DFT results

formula	space group	method	average Sr-site bond length (6 nearest neighbors) [angstrom]
SrSn5Te6	C2/m	DFT-PBEsol	3.251